compound & symmetry & theory & density [g/cm³] & energy above competing phases [meV/atom] & cohesive energy [eV/atom] \\
\hline
Cs2Os2O9 & R-3m & r2SCAN meta-GGA & 4.46 & 89 & 4.56 \\